Lu4PAsBiSb (P2/m) by DFT (r2SCAN) => electronic DOS in a window of about ±0.2 eV centered on the Fermi energy 0.134 states/eV per atom
AsPdSr (P6<sub>3</sub>/mmc, hexagonal), using the SrPdP cell parameters by hybrid DFT (HSE06) => electronic DOS in a window of about ±0.2 eV centered on the Fermi energy 0.310 states/eV per atom
InTaTi<sub>2</sub> (P4/mmm, tetragonal) by DFT (LDA) => electronic DOS in a window of about ±0.2 eV centered on the Fermi energy 0.992 states/eV per atom, ⟨v<sub>F</sub>⟩ 3.269 10⁵ m/s
GeNiPtSi (Pmm2, orthorhombic), external pressure of 7.5 GPa by WC => electronic DOS in a window of about ±0.2 eV centered on the Fermi energy 0.238 states/eV per atom, ⟨v<sub>F</sub>⟩ 6.262 10⁵ m/s
Al<sub>3</sub>Ga<sub>2</sub>RuSc<sub>3</sub> (P-62m, hexagonal) by hybrid DFT (HSE06) => electronic DOS in a window of about ±0.2 eV centered on the Fermi energy 0.371 states/eV per atom
Ag<sub>2</sub>CuPd<sub>5</sub> (I4/mmm, tetragonal) by vdW-DF-cx (remark: doubtful) => electronic DOS in a window of about ±0.2 eV centered on the Fermi energy 0.725 states/eV per atom
yttrium platinum nickel boride YPt2NiB (P4/mmm, no. 123) by r2SCAN+rVV10 => electronic DOS in a window of about ±0.2 eV centered on the Fermi energy 0.595 states/eV per atom
GeRuSc (P-62m, hexagonal) by DFT (r2SCAN) => electronic DOS in a window of about ±0.2 eV centered on the Fermi energy 0.273 states/eV per atom